DFT results

| compound | system | theory | effective coordination number of fluorine | average bond distance of F to its bonded neighbors [Å] |
|---|---|---|---|---|
| antipolar orthorhombic (Pbca) ZrO2 with Gd on 12.5% of the cation sites and F on 6.25% of the anion sites | stress-free, one quasi-random Zr28Gd4O60F4 cell | r²SCAN+rVV10 | 2.8 | 2.252 |